Simulation summary

## tetragonal ordered InP0.5Sb0.5 (P-4m2, tetragonal), at a pressure of 1.5 GPa
HSEsol results
Fermi velocity averaged over the Fermi surface: 11.28 10⁵ m/s

## CeGa (Cmcm), +2% biaxial strain in the (001) plane
PBEsol results
Fermi velocity averaged over the Fermi surface: 0.650 10⁵ m/s
spin polarization near E_F: 73.94 %
maximum atom-resolved spin moment: 0.603 μB
strain energy E_s: 6.900 meV/atom
average of the two in-plane principal stresses (tension taken as positive): 2.137 GPa

## PbSiC2 (Pmm2)
r²SCAN+rVV10 results
remark: doubtful
Fermi velocity averaged over the Fermi surface: 7.145 10⁵ m/s

## L12 Ni3Sn (Pm-3m, cubic)
PBEsol+SOC results
Fermi velocity averaged over the Fermi surface: 1.438 10⁵ m/s

## rhombohedral TiSe2 (R-3m, rhombohedral), +2.4% (0001) biaxial strain, out-of-plane dimension fixed
r²SCAN+rVV10 results
Fermi velocity averaged over the Fermi surface: 2.832 10⁵ m/s

## NbPt3 (I4/mmm), +2.4% biaxial strain in the (001) plane
HSE06 results
Fermi velocity averaged over the Fermi surface: 6.616 10⁵ m/s

## cubic PdCd (Pm-3m, cubic)
PBEsol results
remark: doubtful
Fermi velocity averaged over the Fermi surface: 7.980 10⁵ m/s

## trigonal CV2 (P-3m1, trigonal)
r2SCAN results
Fermi velocity averaged over the Fermi surface: 2.375 10⁵ m/s

## PdIn (Pm-3m), +3% biaxial strain in the (111) plane
mTASK results
remark: doubtful
Fermi velocity averaged over the Fermi surface: 11.17 10⁵ m/s

## B11 TiAg, under uniaxial strain of -0.8% in the [110] direction
LDA results
remark: doubtful
Fermi velocity averaged over the Fermi surface: 3.332 10⁵ m/s

## alpha-Ti (P63/mmc), +6.75% shear strain between [0001] and [11-20]
SG4 results
Fermi velocity averaged over the Fermi surface: 2.638 10⁵ m/s
strain energy E_s: 10.63 meV/atom
shear stress σ_s: 2.858 GPa

## L12 TiPt3, under uniaxial strain of +1% in the [001] direction
LDA results
Fermi velocity averaged over the Fermi surface: 2.351 10⁵ m/s

## RuPtCuAl (F-43m)
WC results
remark: doubtful: the smearing may have much effect on the result
Fermi velocity averaged over the Fermi surface: 2.410 10⁵ m/s
maximum atom-resolved spin moment: 0.000 μB

## AuCu3-type PuAl3
r²SCAN-L results
remark: not the ground state
Fermi velocity averaged over the Fermi surface: 2.013 10⁵ m/s

## Cu3Au-type PtCu3, under uniaxial strain of -3% in the [110] direction
r²SCAN+SOC results
remark: doubtful
Fermi velocity averaged over the Fermi surface: 5.276 10⁵ m/s

## YSb (Pm-3m), on the lattice of LaSb
HSEsol results
remark: doubtful
Fermi velocity averaged over the Fermi surface: 4.404 10⁵ m/s

## rhombohedral HfWCSi (R3m, rhombohedral)
r2SCAN results
Fermi velocity averaged over the Fermi surface: 3.683 10⁵ m/s

## L12 UAl3, +2.25% [001] uniaxial strain, lateral dimensions fixed
LDA results
remark: not the ground state; doubtful
Fermi velocity averaged over the Fermi surface: 1.852 10⁵ m/s

## hexagonal ZrTe (P-6m2, hexagonal), under uniaxial strain of +3% in the [1-100] direction
WC results
Fermi velocity averaged over the Fermi surface: 2.602 10⁵ m/s
strain energy E_s: 5.941 meV/atom
uniaxial stress (tension positive): 2.795 GPa

## orthorhombic TaRu (Cmcm, orthorhombic), fixed TaCu cell
LDA results
remark: doubtful
Fermi velocity averaged over the Fermi surface: 3.518 10⁵ m/s

## orthorhombic PbCdTe2 (Amm2, orthorhombic)
MS-PBEl results
remark: doubtful
Fermi velocity averaged over the Fermi surface: 3.805 10⁵ m/s

## orthorhombic AgSbTe2 (Cmmm, orthorhombic)
LDA results
remark: doubtful
Fermi velocity averaged over the Fermi surface: 8.014 10⁵ m/s

## tetragonal V2MoNi (P4/mmm, tetragonal), at a pressure of 3 GPa
v2-sregTM results
remark: doubtful
Fermi velocity averaged over the Fermi surface: 2.393 10⁵ m/s

## tetragonal TiAu2 (I4/mmm, tetragonal), biaxial ε_∥ = +0.75%, (110) plane
AM05 results
Fermi velocity averaged over the Fermi surface: 1.841 10⁵ m/s